Simulation summary

compound  system  functional  result
gaseous IrH(CO)⁺  doublet, cation of: carbonylhydridoiridium  ωB97X-D3(BJ)  d(Ir–H) 1.532 Å; d(Ir–C) 1.840 Å; C–Ir–H angle 85 °
gaseous IrH2F⁺  doublet, cation of: fluorodihydridoiridium  ωB97X-D3(BJ)  Ir(center)–H(ligand) distance 1.531 Å; d(Ir–F) 1.794 Å; F–Ir–H angle 95 °; H–Ir–H angle 73 °